r²SCANh predicts that Au substituting for Ge in Ni2GeO4 [Fd-3m] (1 in 4) (remark: doubtful) has a computed maximum gap around the Fermi energy of 1.367 eV, a computed E_gap (HOMO-LUMO) of 0.000 eV, a total spin moment ms of the cell of 13 μB and a largest local spin magnetic moment μ_spin of 1.636 μB.
PET-OMAD-S (machine-learned potential) gives a germanium dopant on a silicon site in BeHfSi [No. 194] (on 1 of 24 sublattice sites) a substitutional energy of 0.35 eV.
r2SCAN predicts that V₁₆AlIn [No. 12] has a ρ_calc of 6.345 g/cm^3, a mean distance to the closest neighbouring atom of 2.520 Å, an a-axis lattice constant of 9.539 Å, a b-axis length of 9.065 Å, a length of lattice vector c of 6.111 Å and a β (conventional cell) of 108.6 degrees.
PBEsol predicts that a vanadium dopant on a hafnium site (6-fold site) in Hf₃Co₄Ge₂Si₂ [No. 12] (on 1 of 9 sublattice sites) has a substitutional energy of 1.64 eV.
HSE06 predicts that Rb substituting for K in KCNSe [P21/c] (1 in 8) has a substitutional energy of -0.01 eV.
r2SCAN gives Ga₃Al₂P₃Sb₂ [No. 160] an E_f of -0.38 eV/atom.
GFN1-xTB (tight binding) gives In₃Ga₂ScN₆ [No. 25] a mixing energy relative to Ga₅ScN₆ and In₅ScN₆ in the Pmm2 structure of -149.1 meV atom⁻¹.
r2SCAN gives Ti₄CoAg₃ [No. 123] an atomic volume of 16.2 Å^3/atom.
AM05 gives a neutral aluminum vacancy defect (site 3 of 6) in Ru₃CuAl₆ [No. 38] (30 atoms/cell) a density of states within about 0.4 eV of the Fermi energy of 0.388 states/eV per atom.
r2SCAN predicts that Ni₄CuAl₅(101) [No. 123] (8.5 Å thick layer) has a vacuum work function of 4.42 eV.
HISS predicts that a neutral tungsten vacancy defect in a sheet of NbWS₂Te₂ (36 atoms/cell) has a density of states within about 0.4 eV of the Fermi energy of 0.246 states/eV per atom.
PBEsol gives Sc₃AsTe₂(010) [No. 15] (18.0 Å thick layer) a density of states within about 0.2 eV of the Fermi energy of 0.671 states/eV per atom.
PBEsol predicts that a tin dopant on a phosphorus site (site 4 of 5) in In₄Al₂P₅Sb [No. 1] (on 1 of 10 sublattice sites) (remark: doubtful: the moment doesn't fit the electron count, so bands are partly filled on this k-mesh) has a total spin moment ms of the cell of 0.550 μB and a largest local spin magnetic moment μ_spin of 0.091 μB.
rSCAN predicts that a cadmium dopant on a sodium site (site 2 of 2) in Na₂TaBiO₆ [No. 146] (on 1 of 8 sublattice sites) (remark: doubtful: it includes the strain energy of another functional's geometry) has a substitutional energy of 1.13 eV.
r²SCAN+SOC predicts that the (110) surface of La5CS4 [I4/m] (19.3 Å film) (remark: doubtful: it includes the strain energy of another functional's geometry) has a specific surface energy of 0.84 J/m2.
PBEsol predicts that Ba₄Cu₂Au [No. 12] has a density of states within about 0.4 eV of the Fermi energy of 0.784 states/eV per atom, a VRH shear modulus G of 9.50 GPa, a polycrystalline Young's modulus (Hill) of 24.58 GPa, a highest zone-center phonon frequency of the computed cell of 135.3 cm^-1, a polycrystalline Poisson's ratio ν (Hill average) of 0.293 and a longitudinal wave speed cL in a polycrystal of 2.392 km s⁻¹.
r2SCAN predicts that a thin (100)-oriented layer of MgHfZn (film thickness ~8 Å) has a density of states within about 0.2 eV of the Fermi energy of 0.644 states/eV per atom.
HSE06 gives RbH₂OF(010) [No. 62] (8.3 Å thick layer) a computed band-gap energy of 6.87 eV.
PBEsol predicts that IrWO₄ [No. 109] has a density of states within about 0.4 eV of the Fermi energy of 0.479 states/eV per atom.
BEEF-vdW predicts that La substituting for Sr in Sr2PdIn2Sn4 [I4/mmm] (1 in 8) (remark: doubtful: it includes the strain energy of another functional's geometry) has a substitutional energy of -0.40 eV.
PBEsol predicts that Ga₆Al₂As₇Sb [No. 8] has a CBM effective mass of 0.05 m_0.
HSE06 gives a vanadium dopant on an antimony site (site 2 of 2) in GST124 [No. 160] (on 1 of 8 sublattice sites) (remark: doubtful: the moment doesn't fit the electron count, so bands are partly filled on this k-mesh) a computed maximum gap around the Fermi energy of 0.370 eV, a computed E_gap (HOMO-LUMO) of 0.000 eV, a total spin moment ms of the cell of 2.5 μB and a largest local spin magnetic moment μ_spin of 2.698 μB.
optB88-vdW predicts that an arsenic dopant on a nitrogen site in La₂PtN₂ [No. 139] (on 1 of 10 sublattice sites) (remark: doubtful: it includes the strain energy of another functional's geometry) has a substitutional energy of 2.03 eV.
r²SCAN+rVV10 predicts that SrNiF6 [R-3m] has an E_f of -2.79 eV/atom.